Computed values

r2SCAN+U run on orthorhombic CoAsO₄ (Cmmm), without spin polarization finished: bulk modulus K = 262 GPa
r²SCAN run on trigonal ScCo₂C₂ (scandium cobalt carbide) (P3̄m1) finished: bulk modulus K = 236 GPa
r²SCAN run on tetragonal OsBeSi (osmium beryllium silicide) (I4mm) finished: bulk modulus K = 256 GPa
GGA-PBE run on tetragonal LiZr₂Si₂ (lithium zirconium silicide) (P4/mbm) finished: bulk modulus K = 108 GPa
r2SCAN+rVV10 run on tetragonal Bi₂O₂Se (bismuth oxyselenide) (I4/mmm) finished: bulk modulus K = 91 GPa
r²SCAN run on Y4Cu3Al5 (Amm2) finished: bulk modulus K = 87 GPa
r2SCAN+rVV10 run on trigonal Zn₂BeF₆ (zinc beryllium fluoride) (P3̄1m) finished: bulk modulus K = 138 GPa
GGA-PBE run on orthorhombic VNiB₂ (vanadium nickel boride) (Pmma) finished: bulk modulus K = 253 GPa